Simulation summary

Q: What does HSE06 give for Mn on Ga's site next to interstitial Li in wurtzite GaN in P63mc (charge 0, spin 5/2, about Cs symmetry, nucleus: Ga with 4 N at 1.92 to 1.96 Å, 3.18 Å from the atom with the most spin, mean of 2 alike)?
A: The nuclear quadrupole coupling constant (NQCC) of gallium-69 is -9.93 MHz, the quadrupole asymmetry parameter is 0.43, the net unpaired spin inside the atomic Voronoi polyhedron is 0.009 electrons, the l = 0 projected spin population in the atom's PAW sphere is 0.002 electrons, the Np↑ − Np↓ in the atom's PAW sphere is 0.002 electrons and the atomic d spin population ρd (PAW sphere) is 0.003 electrons.